| Formula | System | Theory | Ba 6s weight in the hole orbital created by vertical ionization [%] | Residual weight of the vertically ionized orbital after projecting out the occupied free-atom shells [%] | RMS radius of the vertically ionized orbital [Å] |
|---|---|---|---|---|---|
| gaseous BaI | name: barium monoiodide | ωB97M-V//ωB97X-D3(BJ) | 87 | 10 | 2.7 |